With r²SCAN+rVV10+SOC, we obtain for the hafnium tantalum selenide HfTaSe₄ (#164) a calculated electronic band gap of 0.00 eV. With DFT-r2SCAN, we obtain for Zr₄P₃O (#65) (+2.4% [001]/[010] shear strain) a calculated electronic band gap of 0.00 eV. Calculations on the zirconium tungsten rhenium sulfide Zr₂WReS₈ (#25) (+4.5% [100]/[001] shear strain) with DFT-HSE06 yield a calculated electronic band gap of 0.00 eV. With PBE0, we obtain for Zn2SeTe (Cm) (on the lattice of Mn2SeTe) a calculated electronic band gap of 1.86 eV. As measured, unstrained ZnSe0.5Te0.5 (alloy, F-43m) has a band gap of 2.12 eV.